clean Pt(111), reaction Ru(tmm)(CO)3 → C7H5O3Ru* + H* (by C-H scission; Ru(tmm)(CO)3 = tricarbonyl(trimethylenemethane)ruthenium) at a full inhibitor layer of butanal (bound by butanal → C4H7O* + ½ H2; 5.4 per nm²), lateral cell area: 1.67 nm²; r2SCAN+rVV10 (remark: an unconfirmed saddle; the inhibitors move aside, over an unknown barrier; the reference layer relaxed to a lower form); C–H distance between the reacting atoms in the transition state 1.58 Å; H–Pt distance between the reacting atoms in the transition state 2.49 Å; C–Pt distance between the reacting atoms in the transition state 2.08 Å
amorphous SiO2 with 4.1 OH per nm², reaction O-H* + Hf(NMe2)4 → O-Hf(NMe2)3* + HNMe2 (Hf(NMe2)4 = tetrakis(dimethylamido)hafnium) at a full inhibitor layer of (dimethylamino)dimethyl(octyl)silane (bound by SiMe2(nOct)(NMe2) + H* → SiC10H23* + C2H7N; 2.8 per nm²), 1.45 nm² cell, gas at 10 Pa; transition-state theory on ωB97M-V//r2SCAN+rVV10 (remark: not checked against measurements; a higher saddle may lie on the way; an unconfirmed saddle; one patch of a glass that a learned potential made; the separated products may be too high; the slab has a lower form; with estimated vibrations); log10 of the net rate per site in s⁻¹ at 150 °C, ignoring competing reactions -21.7; log10 of the net rate per site in s⁻¹ at 250 °C, ignoring competing reactions -18.6; log10 of the net rate per site in s⁻¹ at 350 °C, ignoring competing reactions -16.4
amorphous Si2N2O with 1.7 NH2, 3.4 OH and 3.4 NH per nm², MoCl5 adsorbed, 1.18 nm² cell, gas at 10 Pa; transition-state theory on r2SCAN+rVV10 (remark: not checked against measurements; includes a surface proton's move; one patch of a glass that a learned potential made; the slab has a lower form); common logarithm of the fraction of sites occupied by the intact molecule at equilibrium at 250 °C, disregarding reactions -1.3
Ge(100)-(2×1):H with one H per dimer atom, reaction AsH3 → AsH2* + H*, A = 1.28 nm², P = 10 Pa; transition-state theory on r2SCAN+rVV10 (remark: this method missed its lab check on sticking probabilities; the product can fall back, so it assumes a further step that takes 1 s; with estimated vibrations); log10 of the net rate per site in s⁻¹ at 150 °C, ignoring competing reactions -19.6; log10 of the net rate per site in s⁻¹ at 250 °C, ignoring competing reactions -15.9; log10 of the net rate per site in s⁻¹ at 350 °C, ignoring competing reactions -15.2; log10 of the net rate per site in s⁻¹ at 450 °C, ignoring competing reactions -14.8
bare Co(0001), H2 adsorbed on a full inhibitor layer of 3-hexyne (bound by hexyne → C6H9* + ½ H2; 3.4 per nm²), 1.47 nm² cell; r2SCAN+rVV10; d_min(H_mol–H_surf) 2.65 Å; net charge of the adsorbed molecule by Bader charge analysis 0.00 e
bare W(110), H2O adsorbed on a full inhibitor layer of ethanethiol (bound by EtSH → C2H5S* + ½ H2; 6.1 per nm²), 1.48 nm² cell; optB88-vdW//r2SCAN+rVV10 (remark: r2SCAN+rVV10 missed its lab check on layers' densities and losses); molecular adsorption energy (negative if bound) -0.13 eV
amorphous HfO2 with 6.7×10¹⁴ OH/cm², reaction HfCl4 → HfCl3* + Cl* at a full inhibitor layer of pinacolborane (bound by HBpin + H* → BC6H12O2* + H2; 3.3 per nm²), lateral cell area: 1.19 nm²; r2SCAN+rVV10 (remark: not checked against measurements; one patch of a glass that a learned potential made; the top may be a constrained point on the way into the layer); apparent activation energy relative to the separated reactants 2.77 eV; increase in TS energy caused by the inhibitor, relative to the uninhibited surface, each at its best site 5.04 eV
native cobalt oxide, modelled as wurtzite CoO(0001) with 5.7 bridging OH/nm², MoO2Cl2 adsorbed on a full inhibitor layer of 3-hexyne (bound by hexyne + H* → C6H11*; 2.8 per nm²), lateral cell area: 1.40 nm²; r2SCAN+rVV10 (remark: not checked against measurements); molecular adsorption energy (negative if bound) -0.49 eV
clean Ru(0001), reaction HfCl4 → HfCl3* + Cl* at a full inhibitor layer of CF3C2H4SH (bound by CF3C2H4SH → C3H4SF3* + ½ H2; 5.7 per nm²), less one molecule per cell,, lateral cell area: 1.57 nm²; rev-vdW-DF2//r2SCAN+rVV10 (remark: not checked against measurements; the inhibitors move aside, over an unknown barrier; the reference layer relaxed to a lower form; the top may be a constrained point on the way into the layer); apparent activation energy relative to the separated reactants 0.88 eV; increase in TS energy caused by the inhibitor, relative to the uninhibited surface, each at its best site 3.21 eV
clean Cu(111), reaction Ru(EtCp)(dmpd) → Ru(dmpd)* + EtCp* (Ru(EtCp)(dmpd) = (2,4-dimethylpentadienyl)(ethylcyclopentadienyl)ruthenium) at a full inhibitor layer of butanethiol (bound by BuSH → C4H9S* + ½ H2; 6.1 per nm²), less one molecule per cell,, A = 1.48 nm², P = 10 Pa; transition-state theory on r2SCAN+rVV10 (remark: not checked against measurements; a surface atom is drawn up, over an unknown barrier; from a constrained structure, not a true saddle; its electronic state is in doubt; the final products' energy is unknown; with estimated vibrations); log10 of the net rate per site in s⁻¹ at 150 °C, ignoring competing reactions -50.2; log10 of the net rate per site in s⁻¹ at 250 °C, ignoring competing reactions -40.9; log10 of the net rate per site in s⁻¹ at 350 °C, ignoring competing reactions -34.5
(2×1)-reconstructed Si(100) with each dimer capped by one NH2 and one H (NH2 groups all on the same side of the row), MoCl5 adsorbed on a full inhibitor layer of butanethiol (bound by BuSH + NH2* → C4H9S* + NH3; 3.4 per nm²), less one molecule per cell,, lateral cell area: 1.18 nm²; transition-state theory on HSE06-D3(BJ)//r2SCAN+rVV10 (remark: not checked against measurements; with estimated vibrations); Arrhenius activation energy for molecular desorption (400 °C) 1.14 eV; log10 of the molecular desorption rate constant in s⁻¹ at 250 °C 6.7; log10 of the molecular desorption rate constant in s⁻¹ at 400 °C 9.1; log10 of the molecular desorption rate constant in s⁻¹ at 550 °C 10.7
pristine (100) surface of TiN, Mo(CO)6 adsorbed on a full inhibitor layer of 1,2,4-triazole (bound by triazole → C2H2N3* + ½ H2; 5.6 per nm²), less one molecule per cell,, A = 1.78 nm², P = 10 Pa; transition-state theory on r2SCAN+rVV10 (remark: not checked against measurements; with estimated vibrations); common logarithm of the fraction of sites occupied by the intact molecule at equilibrium at 250 °C, disregarding reactions -4.2